First-principles data

gaseous Ta(vinyl)Cl4⁻, doublet, anion of: tetrachloro(vinyl)tantalum | ωB97X-D3(BJ) | ZPVE: 1.251 eV
gaseous GeH2(SiH3)⁺, singlet, cation of: dihydrido(silyl)germanium | ωB97X-D3(BJ) | ZPVE: 1.076 eV | lowest normal-mode frequency (harmonic): 50 cm^-1 | highest vibrational frequency in the harmonic approximation: 2333 cm^-1
gaseous Si2, name: disilicon | ωB97X-D3(BJ) | ZPVE: 0.035 eV | harmonic frequency: 568 cm^-1
gaseous NbBr5⁺, doublet, rearranged, cation of: niobium pentabromide | ωB97X-D3(BJ) | ZPVE: 0.134 eV | lowest normal-mode frequency (harmonic): 2 cm^-1 | highest vibrational frequency in the harmonic approximation: 384 cm^-1
gaseous RuMeCl3, name: trichloro(methyl)ruthenium | ωB97X-D3(BJ) (remark: a ground state's spin is unsure) | ZPVE: 1.097 eV | lowest normal-mode frequency (harmonic): 97 cm^-1 | highest vibrational frequency in the harmonic approximation: 3150 cm^-1
gaseous ZrH3Cl⁺, doublet, rearranged, cation of: chlorotrihydridozirconium | ωB97X-D3(BJ) | ZPVE: 0.587 eV | lowest normal-mode frequency (harmonic): 200 cm^-1 | highest vibrational frequency in the harmonic approximation: 3825 cm^-1
gaseous GeMe2(OMe)2, name: dimethoxydimethylgermane | ωB97X-D3(BJ) | ZPVE: 4.306 eV
gaseous Al(C5Me5)Me, name: methyl(pentamethylcyclopentadienyl)aluminium | ωB97X-D3(BJ) | ZPVE: 7.037 eV
gaseous InMe3(CO), name: carbonyltrimethylindium | ωB97X-D3(BJ) | ZPVE: 3.066 eV
gaseous GeCl3(OSiH3)⁻, doublet, anion of: trichloro(siloxy)germane | ωB97X-D3(BJ) | ZPVE: 0.902 eV
gaseous BClBr2, name: dibromochloroborane | ωB97X-D3(BJ) | ZPVE: 0.183 eV
gaseous B(NMe2)2, name: bis(dimethylamido)boron | ωB97X-D3(BJ) | ZPVE: 4.621 eV